{"compound": "α-cristobalite SiO2(101) with 4.9 single silanols per nm²", "system": "band of the rock of CH3 bonded to Si (the highest in wavenumber of 3 such; 3 modes per cell) at the reacting site before the step O-SiMe3* + SiH(NMe2)3 → O-SiH(NMe2)2* + SiMe3(NMe2) (earlier: SiMe3(NMe2) binds at O-H and loses NMe2 as HNMe2), 1.6 nm² cell", "method": "DFT (PBEsol)", "remark": "not checked against measurements", "infrared intensity (per cell, field normal to the surface) [km/mol]": 50}
{"compound": "β-Si₃N₄(101̄0) with 4.5 NH₂/nm² and 4.5 NH/nm²", "system": "band of the Si-N stretch of NH bonded to Hf and Si (one mode per cell) at the reacting site after the step N-H* + Hf(NMe2)4 → N-Hf(NMe2)3* + HNMe2, 1.3 nm² cell", "method": "DFT (PBEsol)", "remark": "not checked against measurements; the product may have lower forms; rough, from few k-points", "infrared intensity (per cell, summed over both in-plane directions) [km/mol]": 7.3}